DFT results

At the hybrid DFT (HSE06) level, a two-dimensional crystal of GeS2 (+1.6% biaxial strain in its plane) shows an ionization energy of 6.57 eV.